First-principles data

[LDA] Mg2Au2Ga (Fdd2, No. 43): volume = 17.6 Å³ per atom